Calculated properties

Within LDA, Pd2InF8 (C2/m) (+1% uniaxial strain along [010]) is found to have a volume of 12 Å³ per atom.
Within PBEsol, intermetallic MgInZr₈Cu₂ (I4/mmm, #139) is found to have a volume of 20 Å³ per atom.
BeHgZnS₃ (beryllium mercury zinc sulfide) (Imm2, #44) (-1.5% (100) biaxial strain) was studied in PBEsol, where its volume equals 19 Å³ per atom.
Within PET-OMat-S (machine-learned potential), Sn7Ge3PbSi (P3m1) (at 4.5 GPa) is found to have a volume of 30 Å³ per atom.